C (Fd-3m), interstitial Cr, neutral by GGA-PBEsol (remark: its small supercell probably lowers the symmetry; from a small supercell, whose images affect the defect strongly) -> chromium–carbon separation for the 8th closest C in the combined coordination environment of Cr and its unrelaxed site 1.97 Å, chromium–carbon separation for the 9th closest C in the combined coordination environment of Cr and its unrelaxed site 1.97 Å, chromium–carbon separation for the 10th closest C in the combined coordination environment of Cr and its unrelaxed site 1.99 Å
β-SiC, Cr incorporated on the Si sublattice (Cr_Si), neutral, 2 unpaired electrons by GGA-PBEsol (remark: from a small supercell, whose images affect the defect strongly) -> radial distance R of the 4 nearest C atoms from Cr 1.93 Å, Cr–C bond-stretching stiffness for each of the 4 C atoms closest to Cr 10.0 eV/Å²